{"compound": "CsLuS2", "space_group": "P63/mmc", "system": "neutral S vacancy, 32-atom cell", "method": "GGA-PBEsol", "remark": "doubtful", "net spin magnetisation per cell [μB]": 0.667, "max. atomic spin moment ms [μB]": 0.064}
{"compound": "ZrSiO4 (100) surface", "space_group": "I-4m2, tetragonal", "system": "5.6 Å film", "measured": "bulk ZrSiO4 (body-centred tetragonal, I41/amd): band gap = 6.5 eV (approximate)", "method": "GGA-PBE", "calculated E_gap [eV]": 3.23}